First-principles data

Formula & Space group & Case & Theory & Result \\
\hline
Ta2Ru5Al3 & P-1 & neutral Al-on-Ru antisite (site 2 of 3), 30-atom cell & DFT (r2SCAN) & near-Fermi-level density of states (DOS, window half-width ≈ 0.4 eV) 0.309 states/eV per atom \\
Zr3AlC2 MAX phase & - & Ru dopant on an Al site (RuAl), substitution level 1/6 & PET-OMat-S (machine-learned potential) & substitution energy 1.0 eV \\